Pb16PdZr4Ti11O48 [No. 107] / r2SCANh / average volume per atom 13.2 Å³/atom